First-principles data

When Be substituting for Sb (5-fold site) in stibnite Sb2S3 in Pnma (1 in 16) is calculated with DFT-HSE06, the calculated maximum gap around the Fermi energy is 1.752 eV and the calculated gap between the highest occupied and lowest unoccupied levels is 0.000 eV. Experimentally, undoped Sb2S3 (stibnite, Pnma) has a band gap of 1.72 eV.

We ran DFT-HSE06 on the (110) facet of tetragonal cerium disilicide in I41/amd (d_slab = 5.7 Å) and found that its electron work function is 3.62 eV.

We ran MS1 on the (100) facet of monoclinic intermetallic BaIrCu in C2/m (d_slab = 15.9 Å) (remark: doubtful: it includes the strain energy of another functional's geometry) and found that its surface energy γ is 0.53 J/m^2.

When hexagonal intermetallic Ti3Ir2NiGa3 in P-62m is calculated with DFT-PBEsol, the enthalpy of formation is -0.77 eV per atom.

When a Cd-on-Nb substitution in monoclinic wolframite scandium niobate (1/4 substitution) is calculated with r2SCAN+rVV10, the total spin moment ms of the cell is 3 Bohr magnetons and the maximum spin magnetic moment on a single atom is 0.757 Bohr magnetons.

When trigonal Hf6ZrNbN8 (hafnium zirconium niobium nitride) in P3m1 is calculated with r2SCAN+rVV10 (remark: doubtful: it includes the strain energy of another functional's geometry), the enthalpy of formation is -1.94 eV per atom.

When a Cu-on-Mn substitution (next to 7 Al and 5 Mn) in γ2-Mn5Al8 (1/10 substitution) is calculated with DFT-HSE06, the N(E) within ~0.4 eV of EF is 0.379 states/eV per atom, the spin polarization near the Fermi level is -22.36 %, the total spin moment ms of the cell is 32.9 Bohr magnetons and the maximum spin magnetic moment on a single atom is 4.066 Bohr magnetons.

When rhombohedral Ca2Pd3Si (calcium palladium silicide) in R-3m is calculated with LDA (VWN), the N(E) within ~0.4 eV of EF is 0.379 states/eV per atom.

We ran DFT-r2SCAN on neutral antisite Fe on the Co sublattice in tetragonal LaFeCoB2 (lanthanum iron cobalt boride) in I-4m2 (periodic cell with 25 atoms) and found that its N(E) within ~0.4 eV of EF is 0.660 states/eV per atom.

When the (001) surface of Ba2Ca3Ag2 in C2/m (8.8 Å film) is calculated with rev-vdW-DF2, the calculated band gap is 0.00 eV.

We ran DFT-PBEsol on orthorhombic hafnium digermanide in Cmcm and found that its N(E) within ~0.4 eV of EF is 0.288 states/eV per atom.

When the (010) facet of orthorhombic SnSi3 (tin silicide) in Imm2 (H-terminated 6.6 Å slab) is calculated with DFT (LDA), the calculated band gap is 0.72 eV.